Calculated properties

Task: estimate the GAM result for the niobium iridium aluminum silicide Nb2Ir6Al3Si (I4mm, No. 107) (remark: doubtful).
Answer: mixing enthalpy with respect to P4/mmm NbIr3Al2 and P4/mmm NbIr3Si2 -29.78 meV atom⁻¹